First-principles data

formula & symmetry & case & theory & remark & result \\
\hline
Mg-Ir-Cu-Ga compound MgIrCuGa & F-43m, #216 & - & MACE-MPA-0 (machine-learned potential) & - & lowest optical phonon at the zone centre (negative if imaginary) 94.33 cm⁻¹ \\
GaBNAs & P-6m2 & +1% biaxial strain in the (0001) plane, other dimensions held & LDA (VWN) & doubtful: the gap is so narrow that the bands may be crossed or inverted & calculated band gap 0.11 eV \\
Cd4MgTe5 & R3m & - & rVV10 & doubtful: it includes the strain energy of another functional's geometry & energy of formation -0.48 eV per atom \\
AgHg$_{2}$GaS$_{4}$ (silver mercury gallium sulfide) & I-42m, #121 & - & PET-OMat-S (machine-learned potential) & without LO-TO splitting & top optical phonon 308 cm⁻¹ \\